With r²SCAN, we obtain for a (11-20)-oriented surface of magnesium cadmium zinc selenide (MgCdZnSe<sub>3</sub>) [P3m1, trigonal] (film thickness 4.2 Å) a surface energy σ of 0.35 J/m2.